{"compound": "RuW3CN3", "space_group": "Amm2", "method": "PBEsol", "density of states within about 0.2 eV of the Fermi level [states/eV per atom]": 0.511}
{"compound": "RbAgAlF6", "space_group": "C2", "method": "PBEsol", "remark": "doubtful: the average over energy may be far from the value at the Fermi level itself, and can even change the other way", "density of states within about 0.2 eV of the Fermi level [states/eV per atom]": 0.689}
{"compound": "BaPd2Ge", "space_group": "R-3m", "method": "r2SCAN+rVV10", "density of states within about 0.2 eV of the Fermi level [states/eV per atom]": 0.572}
{"compound": "TiCuAl2", "space_group": "R3m", "method": "PBEsol", "density of states within about 0.2 eV of the Fermi level [states/eV per atom]": 0.413, "shear modulus (Hill average) [GPa]": 54.42, "Young's modulus (Hill average) [GPa]": 141.2, "elastic constant C11 [GPa]": 182.9, "elastic constant C12 [GPa]": 79.89, "elastic constant C13 [GPa]": 66.47}